Computed values

With PBEsol on r2SCAN+rVV10 geometries, we obtain for F-doped tetragonal PbTiO3 (F on the O site at a head-to-tail 90° (101) domain wall) (charge +1, defect at (0.5, 0, 0.5) of the non-polar parent's cell, one defect per 89 Å² of wall) (remark: not checked against measurements; the periodic cell distorts the wall's potential step; uncorrected for its images' field, which can attract the wall; a lower bound) a ΔE_barrier for the DW to pass the defect, overall, easier direction of 0.114 eV and an overall energy barrier for the domain wall to pass the defect, harder direction of 0.181 eV.
Calculations on a rearranged variant of OH/a-SiO2 after 0.7 F-for-OH substitutions per nm² (1.45 nm² cell) with HSE06//r2SCAN+rVV10 (remark: one patch of a glass that a learned potential made) yield a highest occupied state of the slab's upper half relative to the vacuum level of -9.08 eV and a lowest empty level of the top half of the slab, measured from vacuum of -1.58 eV.
With DD-PBE0 on HSE06 geometries, we obtain for a vacant N site adjacent to a vacant Ga site (Va_N–Va_Ga) in wurtzite gallium nitride (charge +2, spin 1, about Cs symmetry, nucleus: N with 4 Ga at 1.94 to 1.95 Å, 3.0 Å from the atom with the most spin, mean of 2 alike) an isotropic part of the nitrogen-14 hyperfine tensor of 1.77 MHz, an axial part b of the ¹⁴N hyperfine interaction (A∥ = a_iso + 2b) of 1.08 MHz, a ¹⁴N nuclear quadrupole coupling constant of -0.08 MHz and a Voronoi atomic spin population ρ of 0.037 electrons.
Calculations on oxidation by aqueous HO2⁻ of the Si–H bond in silicon modeled as a SiH(SiH3)2–H cluster (no further explicit waters, etchant at 1 mol/L) with r2SCAN-D4/SMD//B3LYP-D4 (remark: this method missed its lab check; with so few waters the separated reactants lie too high, so the etchant seems too reactive) yield a Gibbs energy change ΔG for forming the prereaction complex from the separated reactants at 25 °C of 22.5 kJ/mol and a free energy of the product complex with respect to the isolated reactants at 25 °C of -431.2 kJ/mol.
With transition-state theory on ωB97M(2)//PBE0-D3(BJ) with Lindemann falloff, we obtain for the gas-phase reaction Ni(CH2CHCH2)Cp → NiHCp + CH2CCH2 (remark: the same calculation in ωB97M-V missed its lab check on main-group rates; the saddle lies below the separated products; far from the other functionals; a bond opens before this saddle, over an unknown barrier; the products need a change of spin) an upper bound on the rate constant as log10(k/s⁻¹), 300 °C, 100 Pa N2 of -15.6.
Calculations on cubic aluminum (Fm-3m, No. 225) (in tension along [211], other stresses relaxed) with DFT-r2SCAN yield an interatomic distance for the most elongated Al–Al neighbor pair under 12.5% tensile strain of 3.075 Å.
Calculations on one W atom on free-standing monolayer 1T-PtS2 with two S vacancies, one in each face and as close as they can be with rev-vdW-DF2 on r2SCAN+rVV10 geometries (remark: not checked against measurements; the empty opening is metastable; a trap on the path costs more to leave) yield a barrier to cross the sheet from its landing position of 0.10 eV.
Calculations on the (110) antiphase domain boundary with a lateral shift in cubic beryllium telluride (F-43m, No. 216) (after sliding sideways from the ideal structure) with DFT-r2SCAN yield an expansion normal to the fault plane of 0.306 Å.